Computed values

[r²SCAN] spinel zinc indate: net magnetization = 0.00 Bohr magnetons per atom
[r²SCAN] LaLuMg2 (Fm-3m, No. 225): density = 5.27 g cm⁻³, cohesive energy of the solid = 3.00 eV per atom, DOS at EF = 1.04 per eV per atom
[the RPA on a reaction (on r²SCAN's orbitals, with some energies from r²SCAN)] MoO8Ta2 (Cm, No. 8), reaction: anode_Li (remark: from its rivals): mean discharge potential against lithium with a lower cut-off of 0.05 V from the random-phase approximation (RPA) = 1.31 V
[r²SCAN] Mg3TiO5 (C2/c): density = 3.63 g cm⁻³, formation energy ΔEcp relative to the most competing phases = 25 meV/atom, cohesive energy of the solid = 5.77 eV per atom
[r²SCAN+rVV10] OsGa2 (I4/mmm): density = 13.09 g cm⁻³, formation energy ΔEcp relative to the most competing phases = 56 meV/atom, cohesive energy of the solid = 5.07 eV per atom, DOS at EF = 0.01 per eV per atom
[the RPA on the bulk modulus (on r²SCAN's orbitals)] Co2O3 (R-3c): B_RPA = 258 GPa
[r²SCAN] CrMoN5Sc2 (P21/c, No. 14): net magnetization = 0.00 Bohr magnetons per atom
[PBEsol+DMFT at 600 K with a fixed double counting] MnNb4Te4 (P4/m, No. 83), double counting: fixed, bands: pbesol, kelvin: 600: magnetic-ion character at the poorer band edge in DMFT, set to 0 if gapless or if a wide band determines the gap = 0.00 %
[the learned potential PET-OMATPES, at its own relaxed structure and not DFT's] Fe2Al (P-3m1): volume V after geometry optimisation with a machine-learned force field = 12.26 Å³/atom, ML-potential energy of formation for structures optimised with the same potential = -0.231 eV per atom, MLIP energy above competing phases (MLIP-relaxed structures) = -23 meV/atom
[r²SCAN] ScTi3N5 (P3m1): net magnetization = 0.00 Bohr magnetons per atom
[r²SCAN+rVV10] C3Sr (P63/mmc, No. 194): average volume per atom = 14.1 Å³/atom
[r²SCAN] CaF12Si2Sr (R-3m, No. 166): average volume per atom = 11.2 Å³/atom
[r²SCAN+rVV10] PtZrIrS5 (C2/m): theoretical minimum direct band gap = 0.82 eV
[r²SCAN] BaN2Si (Cmce, No. 64): net magnetization = 0.00 Bohr magnetons per atom
[r²SCAN] Ag6BaV (P4/nmm, No. 129): formation energy per atom = -0.06 eV per atom
[r²SCAN] Sb2SnV3 (P21/m, No. 11), (111)-oriented surface: vacuum work function = 4.40 eV